Computed values

Compound & Space group & Functional & Remark & Result \\
\hline
Ca2Zn15In2 & R-3m, #166 & DFT-r2SCAN & - & shear modulus G 47.1 GPa; Young's modulus 117 GPa; Poisson ratio 0.24; D_calc 6.72 g/cc; bulk modulus 75.2 GPa; universal elastic anisotropy (AU) 0.03 \\
Mn3Pd12Ge & P4/mmm & DFT-r2SCAN & - & orbital-resolved DOS at EF for Mn 3d (eV⁻¹ per Mn atom) 0.21; orbital-resolved DOS at EF for Pd 4d (eV⁻¹ per Pd atom) 0.79; orbital-resolved DOS at EF for Ge 4s (eV⁻¹ per Ge atom) 0.12; orbital-resolved DOS at EF for Ge 4p (eV⁻¹ per Ge atom) 0.24 \\
Ba4PI3 & Cmmm, #65 & r2SCAN+rVV10 & - & real relative permittivity (n² − k²) at 633 nm 1.8; absorptive part ε2 of the complex permittivity for 633 nm light 0.74 \\
EuCuO2 & R-3m & r2SCAN+U & - & reflectance at 450 nm 14 %; reflectance at 550 nm 10 %; reflectance at 633 nm 9 %; reflectance at 650 nm 10 % \\
CoPdTe4 & C2/m, #12 & r2SCAN+rVV10 & - & enthalpy of formation -0.26 eV atom⁻¹ \\
EuMgCdAs2 & P3m1, #156 & DFT-r2SCAN & - & absorption cross section per particle volume (C_abs/V) for a small sphere immersed in water, 400 to 700 nm 4.7 μm²/μm³; absorption cross section per particle volume (C_abs/V) for a small sphere immersed in water, 700 to 1350 nm 2.4 μm²/μm³ \\
La2Ni4Ge3Sb & P-4m2, #115 & DFT-r2SCAN & - & imaginary dielectric function ε2 (interband only) at 3 eV 9.9; imaginary dielectric function ε2 (interband only) at 5 eV 9.4 \\
La6Ni2Pd & Immm, #71 & DFT-r2SCAN & - & Pd 4d electron count per atom (filled states) 9.2; centroid of the occupied Pd 4d PDOS (EF = 0) -3.13 eV \\
Tl2ScInBr6 & R-3, #148 & r2SCAN+rVV10 & - & computed minimum direct band gap with spin-orbit coupling 2.27 eV \\
Ta6CrRu & I4/mmm & DFT-r2SCAN & - & unscreened Drude plasma energy 5.75 eV; smallest principal Drude plasma energy ħω_p 4.37 eV; lowest plasmon frequency 22.70 eV; plasmonic figure of merit −ε′/ε″ at 633 nm 0.01; solar absorptance of an opaque sample 37 %; T_vis of a 10 nm film 19 % \\
Yb-124 (Ba2YbCu4O8) & - & DFT-r2SCAN & - & plasma energy ħω_p 2.39 eV; vF,rms 4.21 ×10⁵ m/s; product of resistivity and mean free path 38.9 ×10⁻¹⁶ Ω m²; smallest intraband plasma frequency 0.35 eV; maximum plasma frequency 3.99 eV; product of resistivity and electron mean free path along the most favourable axis 14.7 ×10⁻¹⁶ Ω m² \\
Ti6MnP2 & P-62m & DFT-r2SCAN & - & bulk elastic modulus 142 GPa \\
Co13Ir2 & P-1, #2 & DFT-r2SCAN & - & μ_0M_s 1.78 T; degree of spin polarisation at the Fermi energy -60 % \\
Y2RhAgGa4 & Amm2, #38 & DFT-r2SCAN & - & bulk elastic modulus 102 GPa \\
YScAu4Al2 & R-3m, #166 & DFT-r2SCAN & - & ⟨V_Bader⟩(Y) 14.6 Å^3; ⟨V_Bader⟩(Sc) 10.1 Å^3; ⟨V_Bader⟩(Au) 26.3 Å^3; ⟨V_Bader⟩(Al) 10.2 Å^3 \\
CaY3Ir8 & R3m, #160 & DFT-r2SCAN & - & plasma energy ħω_p 2.99 eV; vF,rms 2.93 ×10⁵ m/s; product of resistivity and mean free path 17.2 ×10⁻¹⁶ Ω m²; smallest intraband plasma frequency 2.92 eV; maximum plasma frequency 3.03 eV; product of resistivity and electron mean free path along the most favourable axis 16.7 ×10⁻¹⁶ Ω m² \\
SrS2 & Immm & r2SCAN + spin-orbit coupling & - & magnitude of the valence-band spin splitting 0.00 meV; VB spin-splitting coefficient α 0.00 eV Å; CB spin splitting 0.00 meV; spin-splitting parameter α of the conduction band 0.00 eV Å \\
UHSeBr & R3m, #160 & r2SCAN+rVV10 & - & hole effective mass in the ab plane 3.6 m0 \\
BiCoSe & Pmn21, #31 & DFT-r2SCAN & - & Co NQCC (absolute value) 10.3 MHz; position of the highest-frequency peak in the cobalt NQR spectrum 2.10 MHz; EFG Vzz (Se) 9.35 ×10²¹ V/m²; Se quadrupolar asymmetry parameter ηQ 0.89 \\
Hf10Ga3Sb3 & P-62m, #189 & DFT-r2SCAN & - & EFG Vzz (Ga) 6.07 ×10²¹ V/m²; Ga quadrupolar asymmetry parameter ηQ 0.69; Ga NQCC (absolute value) 25.1 MHz; position of the highest-frequency peak in the gallium NQR spectrum 13.5 MHz; EFG Vzz (Sb) -9.77 ×10²¹ V/m²; Sb quadrupolar asymmetry parameter ηQ 0.95 \\
Pt2TiAl & I4/mmm, #139 & DFT-r2SCAN & - & maximum ρλ over the transport axes 28.9 ×10⁻¹⁶ Ω m² \\
NdPm2SmN4 & P2/m, #10 & DFT-r2SCAN & 4f levels left out & ΔE_hull 2 meV atom⁻¹; D_calc 8.00 g/cc \\
Ca2FeSi2 & C2/m & DFT-r2SCAN & - & ⟨V_Bader⟩(Ca) 14.3 Å^3; ⟨V_Bader⟩(Fe) 17.4 Å^3; ⟨V_Bader⟩(Si) 28.7 Å^3 \\
La4Pd2O & I4/mmm, #139 & DFT-r2SCAN & - & enthalpy of formation -1.29 eV atom⁻¹ \\
YScP2 & R-3m, #166 & DFT-r2SCAN & - & density of electronic states at εF 0.092 per eV per atom \\
Nb2Ni3B2 & Cmmm & DFT-r2SCAN & - & lightness in the CIE L*a*b* color space 80; redness (a*) 0.00; CIE 1976 b* coordinate 3; CIELAB chroma C* 3 \\
CaNiSn2 & P21/m & DFT-r2SCAN & - & absorption cross section per particle volume (C_abs/V) for a small sphere immersed in water, 400 to 700 nm 17 μm²/μm³; absorption cross section per particle volume (C_abs/V) for a small sphere immersed in water, 700 to 1350 nm 8.8 μm²/μm³ \\
Ti2PdPtZn4 & P-4m2, #115 & DFT-r2SCAN & - & imaginary dielectric function ε2 (interband only) at 0.5 eV 1.5; imaginary dielectric function ε2 (interband only) at 0.75 eV 3.0; imaginary dielectric function ε2 (interband only) at 1 eV 49; imaginary dielectric function ε2 (interband only) at 1.25 eV 50; imaginary dielectric function ε2 (interband only) at 1.5 eV 35; imaginary dielectric function ε2 (interband only) at 2 eV 18 \\
Ti2TaZn & P4/mmm, #123 & DFT-r2SCAN & - & Ti 3d electron count per atom (filled states) 3.0; centroid of the occupied Ti 3d PDOS (EF = 0) -1.39 eV; Ta 5d electron count per atom (filled states) 4.4; centroid of the occupied Ta 5d PDOS (EF = 0) -1.70 eV; Zn 3d electron count per atom (filled states) 9.9; centroid of the occupied Zn 3d PDOS (EF = 0) -7.10 eV \\
FeHC5O4 & C2/m & DFT-r2SCAN & - & absorption cross section per particle volume (C_abs/V) for a small sphere immersed in water, 400 to 700 nm 2.8 μm²/μm³; absorption cross section per particle volume (C_abs/V) for a small sphere immersed in water, 700 to 1350 nm 4.6 μm²/μm³ \\
In10SnS14 & Pm, #6 & DFT-HSE06 & - & computed Eg 1.67 eV \\
V2Co9Pd & P4/mmm, #123 & DFT-r2SCAN & - & magnetization M 0.87 Bohr magnetons per atom \\